We ran r²SCAN on a N dopant on an O site (4-fold site) in ordered Zr0.75Ti0.25O2 (P-43m) (3.12% N) and found that its net spin moment of the cell is 1 μB and its largest spin moment on one atom is 0.492 μB. When a Sc dopant on a Ba site in Ba2LaRuO6 (R-3) (1 in 6) is calculated with r2SCAN+rVV10 (remark: not the ground state), the net spin moment of the cell is 8 μB and the largest spin moment on one atom is 1.696 μB. When Co substituting for Zn in ZnTe (F-43m) (1 in 27) is calculated with HSE, the net spin moment of the cell is 3 μB and the largest spin moment on one atom is 2.479 μB. We ran HSE on a neutral P interstitial in BaMnPF (P4/nmm) (32-atom cell) (remark: doubtful) and found that its net spin moment of the cell is 28.04 μB. We ran LAK on a neutral Te-on-Sb antisite defect (next to 2 Se and 4 Te) in a sheet of Sb2SeTe2 (20-atom cell) (remark: doubtful: the moment doesn't fit the electron count, so bands are partly filled on this k-mesh) and found that its net spin moment of the cell is 0.555 μB and its largest spin moment on one atom is 0.139 μB. When a neutral C-on-Cl antisite defect in RbNiC2N2Cl (I4/mmm) (28-atom cell) is calculated with PBEsol+SOC (remark: doubtful: the moment doesn't fit the electron count, so bands are partly filled on this k-mesh), the net spin moment of the cell is 2.888 μB, the largest spin moment on one atom is 1.452 μB and the largest orbital moment on one atom, in size is 0.109 μB. We ran AM05 on an In dopant on a Sr site in Sr2AlNbO6 (strontium aluminum niobate) (Fm-3m) (1 in 8) and found that its net spin moment of the cell is 1 μB and its largest spin moment on one atom is 0.481 μB. When a neutral Zn-on-Ge antisite defect in Rb2ZnGe (Cmcm) (32-atom cell) is calculated with GGA-PBEsol (remark: doubtful), the net spin moment of the cell is 0.260 μB and the largest spin moment on one atom is 0.021 μB. When an Au dopant on a Zn site in MgTl2ZnF6 (Fm-3m) (1 in 4) is calculated with TASK, the net spin moment of the cell is 0.982 μB and the largest spin moment on one atom is 0.699 μB. When Fe on a lattice site in hcp metallic silver (P63/mmc) (1 in 36) is calculated with r2SCAN+rVV10 (remark: doubtful), the net spin moment of the cell is 3.538 μB. When a neutral Mn-on-Ir antisite defect in MnIrPt2 (P4/mmm) (32-atom cell) is calculated with GGA-PBEsol (remark: doubtful: the run may have ended in a false, metastable or unconverged electronic or spin state), the net spin moment of the cell is 3.558 μB. When V substituting for Pt in ZrPtSe2Te2 (P-3m1) (1 in 4) is calculated with HSE03, the net spin moment of the cell is 1.183 μB and the largest spin moment on one atom is 1.749 μB. When a Cd dopant on an Al site (site 1 of 2) in ordered Ga0.25Al0.75As (I-42m) (1 in 12) is calculated with optB88-vdW (remark: doubtful), the net spin moment of the cell is 0.001 μB and the largest spin moment on one atom is 0.000 μB. When a Hg dopant on a Ga site in delafossite copper(I) gallium oxide (25% Hg) is calculated with TM (remark: doubtful: the moment doesn't fit the electron count, so bands are partly filled on this k-mesh), the net spin moment of the cell is 0.740 μB and the largest spin moment on one atom is 0.107 μB. When a Ti dopant on an Yb site in zircon-type ytterbium vanadate (1 in 6) is calculated with HSEsol (remark: doubtful: the run may have ended in a false, metastable or unconverged electronic or spin state), the net spin moment of the cell is 4 μB. When Ge substituting for Ti in L12 TiCo3 (Pm-3m) (1 in 8) is calculated with r²SCAN (remark: doubtful: two programs disagree under PBEsol), the net spin moment of the cell is 23.63 μB. When an O dopant on a F site (site 1 of 2) in Li2TiF6 (lithium hexafluorotitanate) (P42/mnm) (4.17% O) is calculated with SCAN+rVV10, the net spin moment of the cell is 1 μB and the largest spin moment on one atom is 0.750 μB. When Co substituting for Zn in ilmenite-type ZnGeO3 (R-3) (12.5% Co) is calculated with r2SCAN+rVV10, the net spin moment of the cell is 3 μB and the largest spin moment on one atom is 2.619 μB. When Cl substituting for F (site 4 of 5) in NaZr2VF11 (C2/m) (1 in 22) is calculated with r2SCAN+rVV10, the net spin moment of the cell is 6 μB and the largest spin moment on one atom is 2.393 μB. When an As dopant on an O site (4-fold site) in pyrochlore indium digermanate (1 in 28) is calculated with r²SCAN, the net spin moment of the cell is 1 μB and the largest spin moment on one atom is 0.275 μB. When a Se dopant on an O site (3-fold site) in MgNi4O8 (R-3m) (1 in 16) is calculated with GGA-PBEsol (remark: not the ground state; doubtful: the moment doesn't fit the electron count, so bands are partly filled on this k-mesh), the net spin moment of the cell is 3.823 μB and the largest spin moment on one atom is 1.528 μB. When a neutral Li vacancy defect in LiVF6 (C2/m) (32-atom cell) is calculated with r²SCAN (remark: doubtful: the moment doesn't fit the electron count, so bands are partly filled on this k-mesh), the net spin moment of the cell is 0.779 μB and the largest spin moment on one atom is 0.099 μB. When a N dopant on an O site (site 4 of 4) in ScTaO4 (scandium orthotantalate) (P21) (6.25% N) is calculated with GGA-PBEsol, the net spin moment of the cell is 0.999 μB and the largest spin moment on one atom is 0.434 μB. We ran TASK on a H dopant on an O site in tetragonal lanthanum orthovanadate (3.12% H) and found that its net spin moment of the cell is 1 μB and its largest spin moment on one atom is 1.013 μB.